First-principles data

Fe₂IrSc₆ in Immm
functional: r²SCAN
Bader partial charge averaged over Sc sites: 1.18 e
Bader partial charge averaged over Fe sites: -1.88 e
Bader partial charge averaged over Ir sites: -3.30 e

Al₄Ca₂CuZn₃ in P-4m2
functional: r²SCAN
Bader partial charge averaged over Ca sites: 1.38 e
Bader partial charge averaged over Cu sites: -1.26 e
Bader partial charge averaged over Zn sites: -1.51 e
Bader partial charge averaged over Al sites: 0.76 e

RbLiPuTe3 in Cmcm
functional: r²SCAN+rVV10
Bader partial charge averaged over Rb sites: 0.80 e
Bader partial charge averaged over Li sites: 0.86 e
Bader partial charge averaged over Pu sites: 1.63 e
Bader partial charge averaged over Te sites: -1.10 e

La3Ru2Ag in P4/mmm
functional: r²SCAN
Bader partial charge averaged over La sites: 1.21 e
Bader partial charge averaged over Ru sites: -1.39 e
Bader partial charge averaged over Ag sites: -0.86 e